Calculated properties

At the HSE06+D3(BJ) level, ordered AlI0.5Cl0.5Br2 [P1] shows an E_form of -1.42 eV/atom. According to WC, MgZnCdO3 [P1] has a ΔE_mix vs. Cc MgZn2O3 and Cc MgCd2O3 of 7.559 meV atom⁻¹. At the vdW-DF3-opt2 level, rhombohedral graphite (C) shows a calculated energy band gap of 0.00 eV. Experiment gives C (diamond, Fd-3m) a band gap of 5.33 eV (298 K). At the GFN1-xTB (tight binding) level, B4NP2As [Cm] shows a lowest ω_opt(Γ) (< 0 if imaginary) of 149.2 cm-1. At the PET-OMat-S (machine-learned potential) level, NbW3TiC5 [P3m1] shows a bulk modulus B0 of 315 GPa. At the MACE-MPA-0 (machine-learned potential) level, ordered In0.5Al0.5P0.25Sb0.5As0.25 [Pmm2] shows a bulk modulus B0 of 55 GPa. According to rev-vdW-DF2, Al6Si5 [R-3c] (-0.8% biaxial strain in the (0001) plane) has a calculated energy band gap of 0.59 eV. According to vdW-DF3-opt2, SrPtGe3 [I4mm] (lattice parameters set to SrNiGe3 values) has a near-Fermi-level density of states (DOS, window half-width ≈ 0.2 eV) of 0.308 states/eV per atom. At the HSE level, WPdNi2 [I-4m2] (remark: without LO-TO splitting) shows a maximum zone-center phonon frequency (no LO-TO splitting) of 275 cm-1. According to HSE03+SOC, Ta9Sn2Pb [C2/m] (ε_biax = -3.6% in the (100) plane) has a calculated energy band gap of 0.00 eV. At the DFT-LDA level, ordered AlP0.2Sb0.8 [I-4] (+2.4% biaxial strain in (001), no Poisson relaxation) shows a calculated energy band gap of 1.12 eV. At the EAM (force field) level, Ti2WNi [Fm-3m] (+1% uniaxial strain parallel to [001]) shows a volume per atom of 15.8 Å³/atom.